formula, symmetry, case, theory, remark, result
Ca1 Mg1 Mo2 N6, "P1, #1", (010) plane strained biaxially by +2%, PBEsol, doubtful: it relaxed to a cell whose proportions differ from the given one's by over 8%, direction-averaged hole mass mh (harmonic mean) 0.980 m_e; E_strained − E_unstrained 5.405 meV per atom; mean biaxial stress (tension positive) 3.293 GPa
As1 K2 P1 Si1, "Ima2, #46", -, LAK, -, direction-averaged hole mass mh (harmonic mean) 0.977 m_e
Al1 In5 P6, "Pm, #6", (010) plane strained biaxially by +2.25%, PBEsol, -, direction-averaged hole mass mh (harmonic mean) 0.134 m_e; E_strained − E_unstrained 10.23 meV per atom; mean biaxial stress (tension positive) 2.941 GPa
Al2 B1 N1 P2, "Cm, #8", -, MS0, -, direction-averaged hole mass mh (harmonic mean) 0.421 m_e